Within harmonic transition-state theory on r2SCAN+rVV10//rev-vdW-DF2, cyclo[CH2CH2CH2CHCH]_ads → cyclo[CH2CH2CHCHCH]_ads + H_ads at the Al/Sc-terminated Al3Sc(111) surface (remark: the same calculation in rev-vdW-DF2 missed its lab check on barriers) is found to have a base-10 logarithm of the forward reaction rate constant in s⁻¹ at 200 °C of 6.9, a base-10 logarithm of the forward reaction rate constant in s⁻¹ at 300 °C of 8.0, a base-10 logarithm of the forward reaction rate constant in s⁻¹ at 400 °C of 8.8, a 300 °C reverse rate constant per site at unit coverages, log10(k/s⁻¹) of 8.2 and a log10 γ at 300 °C, γ = reaction probability per gas-surface collision of -1.6.

Within r2SCAN+rVV10, the reaction Si-H* + Ru(PhEt)(Et-chd) → Si-Ru(PhEt)(Et-chd·H)* (Ru(PhEt)(Et-chd) = (1-ethyl-1,4-cyclohexadiene)(ethylbenzene)ruthenium) on Si(100)-(2×1) with H-Si-Si-H surface dimers (one H per dimer atom) (simulation cell cross-section 1.18 nm²) (remark: crowded by its periodic images) is found to have a d_TS(H–C) of the bond formed in the reaction of 1.14 angstrom, a d_TS(Ru–Si) of the bond formed in the reaction of 3.92 angstrom, a Si–H separation at the saddle point for the bond that breaks of 3.05 angstrom and a lower bound on the saddle-point imaginary frequency of 181 cm-1.